{"compound": "Hf3Si3N8", "space_group": "#6", "system": "using the Ge3Si3N8 cell parameters", "method": "LDA", "hole effective mass mh* harmonically averaged over directions [m₀]": 0.812}
{"compound": "Cd2SSe", "space_group": "#156", "system": "at a pressure of 2 GPa", "method": "PBEsol", "remark": "without LO-TO splitting", "highest Γ-point phonon frequency [cm⁻¹]": 277}
{"compound": "CuNiRh", "space_group": "#107", "method": "SevenNet-0 (machine-learned potential)", "ΔHf [eV per atom]": 0.0}
{"compound": "AgLaO3", "space_group": "#221", "system": "at a pressure of 15 GPa", "method": "r2SCAN", "N(E) within ~0.2 eV of EF [states/eV per atom]": 0.154}